crystal & system & method & mean Z* of Zr [e] & mean Z* of O [e] \\
\hline
monoclinic (P21/c) ZrO2 & clamped to the polar phase's (011) plane at 0% biaxial strain, in its own lowest orientation & r²SCAN+rVV10 & 5.34 & -2.67 \\